Computed values

Compound, Space group, Theory, Mean distance from Li to its 7 nearest neighbours [Å]
Na₂LiN₃O₆, Imm2, GGA-PBE, 2.400